| formula | space group | method | result |
|---|---|---|---|
| A15 Cr3Ir | - | r2SCAN meta-GGA | vibrational free energy F_vib at T = 50 K 36 meV/atom; vibrational free energy F_vib at T = 100 K 34 meV/atom; vibrational free energy F_vib at T = 200 K 19 meV/atom; vibrational free energy F_vib at T = 298 K -7 meV/atom; vibrational free energy F_vib at T = 600 K -126 meV/atom; vibrational free energy F_vib at T = 1000 K -344 meV/atom |
| Ba2 In1 S5 Y1 | Cmc21 | r2SCAN+rVV10 and r2SCAN | maximum e_33 over all directions 0.28 C m⁻²; maximum longitudinal piezoelectric coefficient d_33* 5.2 pC/N; largest shear piezoelectric modulus d 7.8 pC/N; hydrostatic piezoelectric strain coefficient (magnitude) 4.2 pC/N; longitudinal piezoelectric g constant maximised over direction 45.1 mV m/N; maximum piezoelectric coupling k² for the thickness mode 0.9 % |